Silicon replacing aluminum (site 4 of 6) in Al₃AsSb₂ [Pm] (substituted fraction x = 1/12) was studied in DFT (LDA) (remark: doubtful: it includes the strain energy of another functional's geometry), where its substitution energy equals 1.5 eV.